We ran DFT-LDA on Al3Ni2 [I4/mmm, tetragonal] and found that its average DOS within approximately ±0.4 eV of the Fermi level is 0.273 states/eV per atom.
We ran r2SCAN+SOC on BiSc6As2Se3 [C2/m, monoclinic] and found that its average DOS within approximately ±0.4 eV of the Fermi level is 0.451 states/eV per atom.
We ran DFT (r2SCAN) on Ca4IrRhAg2N2 [I4/mmm] and found that its average DOS within approximately ±0.4 eV of the Fermi level is 0.372 states/eV per atom, its max. Γ phonon freq. (computed cell) is 857.4 cm⁻¹ and its ΔH_mix relative to Ca2RhAgN (P4/mmm) and Ca2IrAgN (P4/mmm) is -2.368 meV per atom.
When Bi3Sc6SbTe2 [C2, monoclinic] is calculated with DFT (PBEsol) (remark: doubtful: it relaxed to a cell whose proportions differ from the given one's by over 8%), the average DOS within approximately ±0.4 eV of the Fermi level is 0.465 states/eV per atom, the max. Γ phonon freq. (computed cell) is 215.8 cm⁻¹ and the ΔH_mix relative to Sc3Sb2Te (Immm) and Sc3Bi2Te (Immm) is -0.105 meV per atom.
When ordered Mg0.5Cd0.5Sc4Zr [I4/mmm, tetragonal] ((110) biaxial strain, ε = -0.8%) is calculated with DFT (r2SCAN), the average DOS within approximately ±0.4 eV of the Fermi level is 1.310 states/eV per atom, the elastic strain energy is 1.172 meV per atom and the mean in-plane stress (negative in compression) is -1.049 GPa.
We ran DFT (PBEsol) on Fe3YLa2Si6 [C2/m, monoclinic] (sheared by +3.38% between the [100] and [010] axes) and found that its average DOS within approximately ±0.4 eV of the Fermi level is 0.736 states/eV per atom, its elastic strain energy is 4.282 meV per atom and its tangential stress is 2.348 GPa.
When Sc6AsP2Se3 [C2/m, monoclinic] is calculated with DFT-LDA, the average DOS within approximately ±0.4 eV of the Fermi level is 0.372 states/eV per atom and the ΔH_mix relative to Sc2AsSe (P4/mmm) and Sc2PSe (P4/mmm) is -0.950 meV per atom.
We ran DFT (PBEsol) on ZrTiSb [I4/mmm, tetragonal] and found that its average DOS within approximately ±0.4 eV of the Fermi level is 0.899 states/eV per atom and its max. Γ phonon freq. (computed cell) is 270.4 cm⁻¹.
When Ta4Si3GeS4 [I-42m] is calculated with TM, the average DOS within approximately ±0.4 eV of the Fermi level is 0.414 states/eV per atom.
When Ba5Ca3Cd2 [P1] is calculated with vdW-DF3-opt1, the average DOS within approximately ±0.4 eV of the Fermi level is 1.279 states/eV per atom.
When TiSi4TaC6 [P3m1, trigonal] (biaxially strained by +2.4% in the (10-10) plane, cell otherwise fixed) is calculated with N12 (remark: doubtful: the average over energy may be far from the value at the Fermi level itself, and can even change the other way), the average DOS within approximately ±0.4 eV of the Fermi level is 0.189 states/eV per atom.
We ran r2SCAN+rVV10 on Pt4HfSe9Te [P3m1, trigonal] and found that its average DOS within approximately ±0.4 eV of the Fermi level is 0.213 states/eV per atom.